Simulation summary

Within evGW@r2SCAN, CdPb4S5 (space group I4/mmm) (+1% uniaxial strain along [100]) is found to have a calculated bandgap of 1.3 eV.
Cd3Hg5Se4Te4 (space group R3m, no. 160) was studied in HSE06 hybrid DFT, where its calculated bandgap equals 0.0 eV.
C3H9Br2ITe (space group C2/c) was studied in PBEsol0, where its calculated bandgap equals 3.8 eV.
PtZn7 (space group Fm-3m, no. 225) (+0.5% biaxial strain in the (110) plane) was studied in r2SCAN meta-GGA, where its calculated bandgap equals 0.0 eV.
CAsF5N2OTe2 (space group P2_1/c, no. 14) was studied in HSE06+D3, where its calculated bandgap equals 2.3 eV.
Within HSE06 hybrid DFT, SnSi2 (space group P6_422, no. 181) is found to have a calculated bandgap of 0.0 eV.
Ga2STe2 (space group Imm2, no. 44) (+0.75% biaxial strain in the (100) plane) was studied in DSH, where its calculated bandgap equals 2.7 eV.
Cd2Al2Se3Te2 (space group P-3m1, no. 164) (+3% biaxial strain in the (0001) plane) was studied in DFT-LDA, where its calculated bandgap equals 0.7 eV.
Cu2CrSe4 (space group I-42m, no. 121) (+2% uniaxial strain along [001]) was studied in HSE06 hybrid DFT, where its calculated bandgap equals 0.9 eV.
Within GW (G0W0@r2SCAN), Ba3ZrTi2O9 (space group Amm2, no. 38) (at 12 GPa) is found to have a calculated bandgap of 3.7 eV.
Within r2SCAN-L, Re3Pt12Cu (space group P4/mmm) is found to have a calculated bandgap of 0.0 eV.
Within vdW-DF3-opt1, CsVN2 (space group Fd-3m, no. 227) is found to have a calculated bandgap of 0.6 eV.